At the RPBE level, Ni grain-boundary diffusion in fcc Cu along the Σ5 (310)[001] symmetric tilt boundary (remark: the same calculation in r2SCAN missed its lab check) shows a segregation energy referenced to the solute's lowest-energy site in bulk Cu (negative values favor segregation) of 0.00 eV. At the RPBE level, O hopping along the Cu/TiN coincidence interface (Cu(111) ∥ TiN(111), N-terminated) (4:3 supercell match, relative rotation 30°, with the strain (-2.4% and -2.4%) applied to TiN) (remark: the same calculation in r2SCAN missed its lab check; an idealized interface) shows a segregation energy referenced to the solute's lowest-energy site in bulk Cu (negative values favor segregation) of -0.47 eV.